First-principles data

The band of the O-H stretch of hydrogen-bonded OH bonded to Si (one mode per cell) at the reacting site before the step Hf-O-H* + Zr(NMe2)4 → Hf-O-Zr(NMe2)3* + HNMe2 (earlier: HfCl4 binds at O-H and loses Cl as HCl, then H2O replaces the grafted group's Cl with OH, releasing HCl (three times)) on (101)-oriented alpha-cristobalite SiO2 with 4.9 Q3 Si-OH surface sites per nm² (A_cell = 1.6 nm²) was studied in r2SCAN+rVV10 (remark: not checked against measurements), where its infrared intensity (per cell, field normal to the surface) equals 250 km/mol.